Simulation summary

Q: What does r2SCAN+rVV10 give for monoclinic Al₂O₄Sr?
A: The modulus of rigidity (G) is 49 GPa and the elastic modulus is 124 GPa.

Task: estimate the r²SCAN result for Co₃PW₂ in P6₃/mmc, no. 194.
Answer: modulus of rigidity (G) 181 GPa and elastic modulus 458 GPa